DFT results

PdLi2Br6 (space group No. 162), neutral point defect Li_i, periodic cell with 27 atoms by DFT-LDA => net spin magnetic moment per cell 0.998 Bohr magnetons, maximum spin magnetic moment on a single atom 0.132 Bohr magnetons